Simulation summary

WC gives the CrTaO4 (100) surface (space group Pmn2_1) (6.1 Å film) an ionization potential of 5.09 eV.
PET-OMat-S (machine-learned potential) predicts that the (10-10) surface of MgS (space group P63mc) (10.3 Å film) has a surface energy per unit area of 0.65 J m-2.
GGA-PBE gives a neutral W vacancy (site 1 of 4) in WSTe (space group P3m1) (36-atom cell) a density of states within about 0.4 eV of the Fermi energy of 0.233 states/eV per atom.
r2SCAN+D3(BJ)-ATM predicts that TiZrC2 (space group P4/mmm) has an atomic volume of 11.6 Å³ per atom.
r2SCAN meta-GGA predicts that CaSi2 (space group C2/m) has a density of states within about 0.4 eV of the Fermi energy of 0.247 states/eV per atom.
r2SCAN+rVV10 gives PtNiSi2 (space group Pmc21) a density of states within about 0.2 eV of the Fermi energy of 0.237 states/eV per atom.
revPBE predicts that the (010) surface of Mo2C (space group Pbcn) (6.1 Å film) (remark: doubtful: it includes the strain energy of another functional's geometry) has a surface energy per unit area of 2.96 J m-2.
HSE06@PBE predicts that the Mg3ZnO4 (010) surface (space group C2/m) (6.0 Å film) has a calculated energy band gap of 3.22 eV.
GGA-PBE predicts that InGa5Al2As8 (space group Pm) has an average electron effective mass of 0.04 m_e.
GGA-PBEsol gives the neutral cobalt vacancy in CoNiSi4 (space group R-3m) (24-atom cell, from the pure elements) an energy of formation of 3.14 eV.
GGA-PBE predicts that the ZrTaC2 (11-20) surface (space group R-3m) (9.6 Å film) (remark: doubtful: it includes the strain energy of another functional's geometry) has a surface energy per unit area of 3.34 J m-2.
EAM (force field) gives the L10 PdAu (110) surface (space group P4/mmm) (12.0 Å film) a surface energy per unit area of 1.32 J m-2.
PBE+D3(BJ) gives a sheet of Zn3Si2GeS9 (remark: doubtful: it includes the strain energy of another functional's geometry) a ΔE_mix vs. isostructural 2D ZnSiS3 and 2D ZnGeS3 of -25.09 meV/atom.
GGA-PBE gives IrPtSi2 (space group P2_1/m) a density of states within about 0.4 eV of the Fermi energy of 0.166 states/eV per atom.
PET-OMAD-S (machine-learned potential) predicts that the ScTlS2 (11-20) surface (space group P6_3/mmc) (5.7 Å film) has a surface energy per unit area of 0.68 J m-2.
PW91 predicts that IrNiGe2 (space group P2_1/m) has an atomic volume of 15.3 Å³ per atom.